We ran one-shot HSE06 on r2SCAN+rVV10 orbitals and geometries on a free-standing (100) film of 6 cation layers cut from polar orthorhombic (Pca21) HfO2 (polar axis c, 1×2 cell, bare, doped with 1 Be for Hf and 1 O vacancy per 51 Å² cell, dopants in the middle layers) (remark: not checked against measurements; the doped film is only metastable; includes a rearrangement of a face) and found that its doping energy per Be atom, wurtzite BeO source and m-HfO2 sink is 2.010 eV per Be.